RbO [#189] by HSE06@PBE -> theoretical Eg (direct) 3.946 eV